spinel Ti2MgO4; PBEsol; formation energy -2.90 eV/atom
SnGa2MgN4 (#82); r2SCAN; formation energy -0.54 eV/atom
HgCu4Er (#216); r2SCAN; formation energy -0.28 eV/atom
AlCo2Y2 (#71), NM calculation; r2SCAN; formation energy -0.23 eV/atom
Sr2LaRuO6 (R-3); r2SCAN; formation energy -2.62 eV/atom
ScGeTe4 (#36); r2SCAN0; formation energy -0.59 eV/atom
TlRb5Se4 (#59); r2SCAN+rVV10; formation energy -1.07 eV/atom
Y6SbP4 (Cmcm); r2SCAN; formation energy -1.65 eV/atom
Co5Fe3 (#65); OFR2; formation energy -0.06 eV/atom
sodium hexafluoroindate (#14); r2SCAN+rVV10; formation energy -2.99 eV/atom
Ta3SiC (#63); r2SCAN; formation energy -0.68 eV/atom
NiSrH3 (#221); r2SCAN; formation energy -0.46 eV/atom
CeFe2Al10 (Cmcm); r2SCAN; formation energy -0.30 eV/atom
SrAl2O4 (C2); r2SCAN; formation energy -3.32 eV/atom [measured: SrAl2O4 (P21): formation enthalpy -2338.9 kJ/mol, or -3.463 eV/atom (298 K)]
NiAsO3 (#1); HSE06; formation energy -1.34 eV/atom
Hf3TiN (C2/m); r2SCAN; formation energy -0.78 eV/atom
Al2Ag4Y (#139); r2SCAN; formation energy -0.25 eV/atom
PtSi3P2 (#1); HSE06; formation energy -0.49 eV/atom
Ti3N2 (R-3c); r2SCAN; formation energy -1.62 eV/atom
CaLiH (#129); r2SCAN; formation energy -0.31 eV/atom
InTi3O (#221); r2SCAN; formation energy -1.25 eV/atom
SnCdAg2Te3S (#8); r2SCAN; formation energy -0.30 eV/atom
Rh2La3 (#148); r2SCAN; formation energy -0.68 eV/atom
Mg2SnSiP4 (I-4); r2SCAN; formation energy -0.47 eV/atom